We ran transition-state theory on r²SCAN+rVV10 on the reaction MoF6 → MoF5* + F* at a full inhibitor layer of 3-hexyne (bound by hexyne → C6H9* + ½ H2; 3.4 per nm²) on bare W(110) (1.48 nm² cell, gas at 10 Pa) (remark: not checked against measurements; each molecule is taken to wait as the bound ion; from a constrained structure, not a true saddle; its electronic state is in doubt; the adsorbed precursor is ionized, so this holds only at about one per cell; with estimated vibrations) and found that its Arrhenius activation energy of the reaction from the adsorbed state (400 °C) is 0.37 eV, its log10 of the prefactor of the reaction from the adsorbed state in s⁻¹ (400 °C) is 12.0, its log10 of the rate constant of the reaction from the adsorbed state in s⁻¹ (400 °C) is 9.2 and its log10 of the forward rate per site in s⁻¹, ignoring the reverse reaction (400 °C) is 4.1.
When the reaction Mo(C6H6)2 → C12H11Mo* + H* (by C-H scission) on bare ruthenium(0001) (1.01 nm² cell, gas at 10 Pa) is calculated with transition-state theory on r²SCAN+rVV10 (remark: this method missed its lab check on sticking probabilities; crowded by its periodic images; the adsorbed molecule has a nearly broken bond), the Arrhenius activation energy of the reaction from the adsorbed state (250 °C) is 0.97 eV, the log10 of the prefactor of the reaction from the adsorbed state in s⁻¹ (250 °C) is 13.9 and the log10 of the rate constant of the reaction from the adsorbed state in s⁻¹ (250 °C) is 4.6.
We ran transition-state theory on optB88-vdW//r²SCAN+rVV10 on the reaction [C4H10N]* + MoCl5 → Cl* + [C4H10N]MoCl4 at a full inhibitor layer of butylamine (bound by BuNH2 → C4H10N* + ½ H2; 5.9 per nm²) on bare molybdenum(110) (1.54 nm² cell, gas at 10 Pa) (remark: not checked against measurements; each molecule is taken to wait as the bound ion; from a constrained structure, not a true saddle; the adsorbed precursor is ionized, so this holds only at about one per cell; the top may be a constrained point on the way into the layer; with estimated vibrations) and found that its Arrhenius activation energy of the reaction from the adsorbed state (400 °C) is 2.73 eV and its log10 of the rate constant of the reaction from the adsorbed state in s⁻¹ (400 °C) is -8.1.
We ran transition-state theory on rev-vdW-DF2//r²SCAN+rVV10 on the reaction O-H* + Hf(NMe2)4 → O-Hf(NMe2)3* + HNMe2 (Hf(NMe2)4 = tetrakis(dimethylamido)hafnium) at a full inhibitor layer of CF3COOH (bound by CF3COOH + OH* → C2O2F3* + H2O; 4.2 per nm²), less one molecule per cell, on amorphous HfO2 with 6.7 OH/nm² (1.19 nm² cell, gas at 10 Pa) (remark: not checked against measurements; from a constrained structure, not a true saddle; one patch of a glass that a learned potential made; with estimated vibrations) and found that its Arrhenius activation energy of the reaction from the adsorbed state (250 °C) is 0.64 eV, its log10 of the rate constant of the reaction from the adsorbed state in s⁻¹ (250 °C) is 3.7, its log10 of the reverse rate constant in s⁻¹ (250 °C) is 9.7 and its log10 of the reaction probability per collision (250 °C) is -9.6.
When the reaction [C5H7O2]* + Ru(cymene)(chd) → [C5H7O2]Ru(cymene)* + chd (Ru(cymene)(chd) = (1,3-cyclohexadiene)(p-cymene)ruthenium) at a full inhibitor layer of acetylacetone (enol) (bound by Hacac + NH2* → C5H7O2* + NH3; 3.4 per nm²), less one molecule per cell, on amorphous Si3N4 with 4.3 NH2 and 4.3 NH per nm² (1.16 nm² cell, gas at 10 Pa) is calculated with transition-state theory on optB88-vdW//r²SCAN+rVV10 (remark: not checked against measurements; crowded by its periodic images; from a constrained structure, not a true saddle; its edge-sharing tetrahedra may be unusually reactive; one patch of a glass that a learned potential made; the products lie above the transition state; the slab has a lower form; with estimated vibrations), the Arrhenius activation energy of the reaction from the adsorbed state (250 °C) is 2.48 eV and the log10 of the rate constant of the reaction from the adsorbed state in s⁻¹ (250 °C) is -9.7.
When the reaction Ru(dmbd)(CO)3 → Ru(dmbd)(CO)2* + CO* (Ru(dmbd)(CO)3 = tricarbonyl(2,3-dimethylbutadiene)ruthenium) at a full inhibitor layer of butylphosphonic acid (bound by BuPO3H2 → PC4H10O3* + ½ H2; 5.4 per nm²), less one molecule per cell, on bare copper(111) (1.48 nm² cell, gas at 10 Pa) is calculated with transition-state theory on optB88-vdW//r²SCAN+rVV10 (remark: not checked against measurements; a higher saddle may lie on the way; from a constrained structure, not a true saddle; the inhibitors move aside, over an unknown barrier; the reference layer relaxed to a lower form; the top may be a constrained point on the way into the layer; with estimated vibrations), the Arrhenius activation energy of the reaction from the adsorbed state (250 °C) is 2.48 eV, the log10 of the rate constant of the reaction from the adsorbed state in s⁻¹ (250 °C) is -12.9, the log10 of the reverse rate constant in s⁻¹ (250 °C) is 8.4 and the log10 of the forward rate per site in s⁻¹, ignoring the reverse reaction (250 °C) is -22.2.
We ran transition-state theory on HSE06-D3(BJ)//r²SCAN+rVV10 on the reaction [C2H3O2]* + Mo(NMe2)4 → NMe2* + [C2H3O2]Mo(NMe2)3 (Mo(NMe2)4 = tetrakis(dimethylamido)molybdenum) at a full inhibitor layer of acetic acid (bound by AcOH + OH* → C2H3O2* + H2O; 3.4 per nm²) on amorphous SiO2 with 4.1 OH/nm² (1.45 nm² cell, gas at 10 Pa) (remark: not checked against measurements; an unconfirmed saddle; one patch of a glass that a learned potential made; the slab has a lower form; with estimated vibrations) and found that its Arrhenius activation energy of the reaction from the adsorbed state (250 °C) is 0.59 eV, its log10 of the rate constant of the reaction from the adsorbed state in s⁻¹ (250 °C) is 7.4, its log10 of the reverse rate constant in s⁻¹ (250 °C) is 3.9 and its log10 of the reaction probability per collision (250 °C) is -10.7.
We ran transition-state theory on optB88-vdW//r²SCAN+rVV10 on the reaction [C2H3O2]* + MoF6 → F* + [C2H3O2]MoF5* at a full inhibitor layer of acetic acid (bound by AcOH → C2H3O2* + ½ H2; 5.6 per nm²), less one molecule per cell, on bare TiN(100) (1.78 nm² cell, gas at 10 Pa) (remark: not checked against measurements; with estimated vibrations) and found that its Arrhenius activation energy of the reaction from the adsorbed state (400 °C) is 2.05 eV, its log10 of the rate constant of the reaction from the adsorbed state in s⁻¹ (400 °C) is -2.1 and its log10 of the forward rate per site in s⁻¹, ignoring the reverse reaction (400 °C) is -2.1.
When the reaction PH3 → PH2* + H* (with the H going to the surface's O) on amorphous Al2O3 with 7.2 OH/nm² (1.11 nm² cell, gas at 10 Pa) is calculated with transition-state theory on HSE06-D3(BJ)//r²SCAN+rVV10 (remark: r2SCAN+rVV10 missed its lab check on sticking probabilities; includes a surface proton's move; one patch of a glass that a learned potential made; other bonds change too; the slab has a lower form), the Arrhenius activation energy of the reaction from the adsorbed state (250 °C) is 1.28 eV, the log10 of the rate constant of the reaction from the adsorbed state in s⁻¹ (250 °C) is -0.1 and the log10 of the forward rate per site in s⁻¹, ignoring the reverse reaction (250 °C) is -5.8.
When the reaction O-H* + Ru(dmpd)2 → O-Ru(dmpd)* + Hdmpd (Ru(dmpd)2 = bis(2,4-dimethylpentadienyl)ruthenium) on amorphous TiO2 with 4.1 OH/nm² (1.46 nm² cell, gas at 10 Pa) is calculated with transition-state theory on HSE06-D3(BJ)//r²SCAN+rVV10 (remark: r2SCAN+rVV10 missed its lab check on sticking probabilities; one patch of a glass that a learned potential made), the Arrhenius activation energy of the reaction from the adsorbed state (250 °C) is 0.80 eV, the log10 of the rate constant of the reaction from the adsorbed state in s⁻¹ (250 °C) is 4.2, the log10 of the reverse rate constant in s⁻¹ (250 °C) is 6.5 and the log10 of the forward rate per site in s⁻¹, ignoring the reverse reaction (250 °C) is 3.7.
When the reaction Ru(tmm)(CO)3 → Ru(tmm)(CO)2* + CO (Ru(tmm)(CO)3 = tricarbonyl(trimethylenemethane)ruthenium) on Cu2O(100) with 5.6 bridging OH/nm² (model of native copper oxide) (1.43 nm² cell, gas at 10 Pa) is calculated with transition-state theory on r²SCAN+rVV10 (remark: this method missed its lab check on sticking probabilities; the saddle may be that of another motion), the Arrhenius activation energy of the reaction from the adsorbed state (250 °C) is 1.16 eV, the log10 of the prefactor of the reaction from the adsorbed state in s⁻¹ (250 °C) is 11.8, the log10 of the rate constant of the reaction from the adsorbed state in s⁻¹ (250 °C) is 0.6, the log10 of the reverse rate constant in s⁻¹ (250 °C) is 6.8 and the log10 of the reaction probability per collision (250 °C) is -10.5.
When the reaction Si-H* + Ru(EtCp)2 → Si-Ru(EtCp)* + EtCpH (Ru(EtCp)2 = bis(ethylcyclopentadienyl)ruthenium) at a full inhibitor layer of butylphosphonic acid (bound by BuPO3H2 + H* → PC4H10O3* + H2; 5.1 per nm²) on dimerized Si(100)-(2×1) surface saturated with one H atom per dimer atom (1.18 nm² cell, gas at 10 Pa) is calculated with transition-state theory on optB88-vdW//r²SCAN+rVV10 (remark: not checked against measurements; a surface atom is drawn up, over an unknown barrier; from a constrained structure, not a true saddle; its electronic state is in doubt; other bonds change too; with estimated vibrations), the Arrhenius activation energy of the reaction from the adsorbed state (250 °C) is 5.83 eV, the log10 of the rate constant of the reaction from the adsorbed state in s⁻¹ (250 °C) is -44.8 and the log10 of the reaction probability per collision (250 °C) is -56.0.
We ran transition-state theory on rev-vdW-DF2//r²SCAN+rVV10 on the reaction O-H* + RuCp2 → O-Ru(C5H5)* + CpH (RuCp2 = bis(cyclopentadienyl)ruthenium) on hydroxylated monoclinic ZrO2 (-111) surface with a bridging OH density of 4.5 nm⁻² (1.33 nm² cell, gas at 10 Pa) (remark: this method missed its lab check on sticking probabilities) and found that its Arrhenius activation energy of the reaction from the adsorbed state (250 °C) is 1.82 eV, its log10 of the rate constant of the reaction from the adsorbed state in s⁻¹ (250 °C) is -5.3, its log10 of the reverse rate constant in s⁻¹ (250 °C) is 7.8 and its log10 of the reaction probability per collision (250 °C) is -16.2.